{"formula": "Ir3Co4", "sg": "Imm2", "xc": "SevenNet-0 (machine-learned potential)", "remark": "not the ground state", "K0 [GPa]": 253}
{"formula": "Pb3Cl4Br2", "sg": "P-3m1", "xc": "LDA", "K0 [GPa]": 53}
{"formula": "RuPd2NiSi4", "sg": "Pm", "xc": "MACE-MPA-0 (machine-learned potential)", "K0 [GPa]": 161}
{"formula": "orthorhombic Ti4SnN2", "sg": "Cmcm", "xc": "PET-OMAD-S (machine-learned potential)", "K0 [GPa]": 174}